Computed values

amorphous La0.56Y0.44OxNy (N/(N+O) = 0.26) was studied in r2SCAN+rVV10 (remark: a learned potential made the glass), where its density equals 5.672 g/cm³, its Young's modulus equals 80.144 GPa, its mean coordination of the cations equals 5.611, its mean bond length equals 2.389 Å and its formation energy equals -3.052 eV/atom.
amorphous La2O3-doped SiO2 (19.8 mol% La2O3) was studied in r2SCAN+rVV10 (remark: a learned potential made the glass), where its density equals 3.91 g/cm³.
Within r2SCAN+rVV10, amorphous Ta2O5-GeO2-PbO-TiO2 (24.6 mol% GeO2, 13.8 mol% PbO and 7.7 mol% TiO2, balance Ta2O5) (remark: a learned potential made the glass) is found to have a density of 7.024 g/cm³, a Young's modulus of 86.614 GPa, a mean coordination of the cations of 5.505, a mean bond length of 2.009 Å and a formation energy of -2.765 eV/atom.
amorphous Ge31Si39Te30 was studied in r2SCAN+rVV10 (remark: a learned potential made the glass), where its density equals 4.470 g/cm³, its Young's modulus equals 56.994 GPa, its mean coordination equals 3.387, its mean bond length equals 2.487 Å and its formation energy equals 0.124 eV/atom.